Q: What does BEEF-vdW give for a neutral actinium interstitial (Ac(i)) in trigonal LiAcSbH (P3m1) (pure-element reservoirs, 32-atom supercell)?
A: The formation energy E_f is 6.4 eV.

Q: What does r2SCAN give for platinum-site aluminum (Al(Pt)) (11-fold site) in hexagonal LaPt6Ge3Si (P-6m2) (1 in every 18 substituted)?
A: The electronic density of states near the Fermi level (within about 0.4 eV) is 0.375 states/eV per atom.

Q: What does r2SCAN give for Lu4Se3S (Pm-3m)?
A: The density is 9.419 g/cc, the nearest-neighbor distance averaged over all atoms is 2.774 Å, the cell length a is 5.548 Å, the avg. distance from S to its 6 NNs is 2.774 Å and the avg. distance from Se to its 6 NNs is 2.774 Å.

Q: What does MS-PBEl give for the (100) surface of HfFeP (Pnma) (6.2 Å film)?
A: The work function φ is 4.6 eV.

Q: What does r2SCAN give for Ti2TaW2Mo4 (C2/m)?
A: The cell length a is 13.47 Å, the b-axis lattice constant is 3.163 Å, the lattice parameter c is 7.105 Å, the density is 11.88 g/cc, the nearest-neighbor distance averaged over all atoms is 2.688 Å and the conventional unit cell angle β is 108.4 °.

Q: What does PBEsol give for Li3NpO4 (Fmmm)?
A: The largest local magnetic moment (spin contribution) is 1.649 μ_B.

Q: What does r2SCAN give for monoclinic Zr4Ta2Si4C (C2/m)?
A: The formation energy from the elements is -0.5 eV per atom.

Task: estimate the vdW-DF3-opt1 result for monoclinic ordered Al0.25In0.5Ga0.25P0.75Sb0.25 (Pm).
Answer: formation energy from the elements -0.3 eV per atom

Task: estimate the LDA result for trigonal CsRb2Na15As6 (P31m).
Answer: reflectance at 589 nm 35.34 %, index of refraction at 589 nm 2.985, optical constant k at λ = 589 nm 1.608, index of refraction at 193 nm 0.653 and optical constant k at λ = 193 nm 1.184

Q: What does r2SCAN give for a neutral missing copper atom (v(Cu)) (site 5 of 5) in tetragonal Cu14ZnIn (P4/mmm) (pure-element reservoirs, 32-atom supercell)?
A: The formation energy E_f is 0.9 eV.

Q: What does LDA give for orthorhombic Ir4Pb3Ge (Pmm2) (remark: doubtful: it includes the strain energy of another functional's geometry)?
A: The formation energy from the elements is 0.3 eV per atom.

Task: estimate the HSE06 result for a (100)-oriented surface of orthorhombic antiperovskite Ba3GeO (11.3 Å thick).
Answer: CBM depth below vacuum 1.6 eV

Task: estimate the SOGGA11 result for rhombohedral Hf6TiN7 (R-3m).
Answer: electronic density of states near the Fermi level (within about 0.4 eV) 0.319 states/eV per atom

Q: What does HSE06 give for a (10-10)-oriented surface of hexagonal ZrCuAl (P-62m) (5.7 Å thick) (remark: doubtful: it includes the strain energy of another functional's geometry)?
A: The γ_surf is 2.2 J m⁻².

Q: What does r2SCAN give for a neutral Fr vacancy in FrAg2CuSe2 (C2/m) (24-atom cell)?
A: The calculated maximum bandgap in the neighbourhood of the Fermi energy is 2.212 eV and the calculated HOMO-LUMO energy gap ΔE_HL is 0.000 eV.

Task: estimate the HSE06 result for neutral antisite gallium on the indium sublattice (Ga(In)) (site 2 of 2) in tetragonal ordered In0.375Ga0.375Al0.25P (P-4) (pure-element reservoirs, 32-atom supercell) (remark: doubtful: it includes the strain energy of another functional's geometry).
Answer: formation energy E_f -0.3 eV

Q: What does HSE06 give for a (110)-oriented surface of cubic SnPtGe (F-43m) (8.8 Å thick)?
A: The electronic density of states near the Fermi level (within about 0.2 eV) is 0.261 states/eV per atom.

Q: What does HSE06 give for Sr3RhIn3Sn2 (P-62m)?
A: The electronic density of states near the Fermi level (within about 0.2 eV) is 0.576 states/eV per atom.

Q: What does r2SCAN+D3(BJ)-ATM give for a 2D form of orthorhombic OsOF3 (Cmcm) (2L)?
A: The work function φ is 7.9 eV.

Task: estimate the HSE06 result for a (001)-oriented surface of cubic CdHfF6 (Fm-3m) (4.2 Å thick).
Answer: nearest-neighbor distance averaged over all atoms 2.030 Å, height difference between the highest and lowest nuclei in the film 3.873 Å and minimum atomic pair distance r_min 1.937 Å

Task: estimate the r2SCAN+D3(BJ) result for a neutral missing barium atom (v(Ba)) in cubic Ba2LuBiO6 (Fm-3m) (cell size N_atoms = 30).
Answer: calculated maximum bandgap in the neighbourhood of the Fermi energy 2.189 eV and calculated HOMO-LUMO energy gap ΔE_HL 0.000 eV

Task: estimate the OFR2 result for hexagonal Y2RhSi3 (P6_3/mmc) (remark: doubtful: it includes the strain energy of another functional's geometry).
Answer: formation energy from the elements -1.0 eV per atom

Q: What does HSE06 give for trigonal CaScCu2Ga2 (P-3m1)?
A: The calculated energy band gap is 0.0 eV.

Q: What does PBEsol give for a (100)-oriented surface of tetragonal Au4GaSnSb2 (I4/mmm) (5.6 Å thick)?
A: The γ_surf is 0.5 J m⁻².

Task: estimate the WC result for titanium-site zirconium (Zr(Ti)) in monoclinic TiAl7 (P2/m) (1 in every 4 substituted).
Answer: electronic density of states near the Fermi level (within about 0.4 eV) 0.461 states/eV per atom

Q: What does PBEsol give for triclinic Ti13Ni2 (P-1)?
A: The formation energy from the elements is -0.1 eV per atom.

Q: What does r2SCAN+D4 give for a (100)-oriented surface of monoclinic InAl5As6 (C2) (6.1 Å thick)?
A: The CBM depth below vacuum is 4.8 eV.

Q: What does LDA give for a neutral missing lanthanum atom (v(La)) (9-fold site) in tetragonal La8Ge5Sb (I-4) (pure-element reservoirs, 28-atom supercell) (remark: doubtful: it includes the strain energy of another functional's geometry)?
A: The formation energy E_f is 3.0 eV.

Q: What does PBEsol give for a (100) thin film of BaZn2InSn (with a thickness of about 9 Å, orientation given in the ordered crystal's own axes)?
A: The work function φ is 3.6 eV.

Q: What does PBEsol+SOC give for monoclinic In3TiSn2O6 (C2/m)?
A: The calculated energy band gap is 0.0 eV.

Q: What does SG4 give for orthorhombic Cs2AgCuBr3Cl3 (Fmm2)?
A: The reflectance at 589 nm is 13.96 %, the index of refraction at 589 nm is 1.452, the optical constant k at λ = 589 nm is 0.859, the index of refraction at 193 nm is 2.161 and the optical constant k at λ = 193 nm is 0.577.

Q: What does TM give for a (001)-oriented surface of monoclinic Pd2AsSe (P2_1/c) (5.7 Å thick)?
A: The calculated energy band gap is 0.0 eV.